HSE06 run on 4H-SiC, (V_Si + N_C) complex, 4H polytype, charge -1, spin 1, on the hexagonal site of C and the quasi-cubic site of Si, about Cs symmetry, nucleus: C with 4 Si at 1.87 to 1.90 Å, 2.95 Å from the atom with the most spin, mean of 2 alike finished: A(¹³C) principal value (smallest in magnitude) = 3.58 MHz, ¹³C hyperfine tensor eigenvalue with the second-largest absolute value = 3.60 MHz, largest-magnitude principal component of the carbon-13 HFC tensor = 11.6 MHz, core contribution to A_iso(¹³C) = -2.77 MHz